DFT results

tetragonal BiCu₂Sc₅ [I4/mcm, no. 140] | DFT-r2SCAN | worst-axis ρ0λ: 31.3 ×10⁻¹⁶ Ω m²
tetragonal PtMg₂SrGe [I4mm, no. 107] | DFT-r2SCAN | worst-axis ρ0λ: 28.1 ×10⁻¹⁶ Ω m²